{"formula": "BaMnPF(100) surface", "sg": "P4/nmm", "case": "5.9 Å film", "xc": "HSE06", "D(E) averaged from about 0.2 eV below to about 0.2 eV above E_F [states/eV per atom]": 0.242, "spin polarization near E_F [%]": 60.10, "largest local spin magnetic moment μ_spin [μ_B]": 3.779}
{"formula": "Zr2AuC", "sg": "P2_1/m", "xc": "vdW-DF3-opt1", "D(E) averaged from about 0.4 eV below to about 0.4 eV above E_F [states/eV per atom]": 0.617}
{"formula": "Ag2GeS2Te(010) surface", "sg": "Imm2", "case": "11.9 Å film", "xc": "HSE06", "calculated lowest direct bandgap [eV]": 1.111}
{"formula": "tetragonal antiperovskite Li2HOCl", "case": "2D sheet, 5 layers", "xc": "LDA", "remark": "doubtful", "work function φ [eV]": 8.62}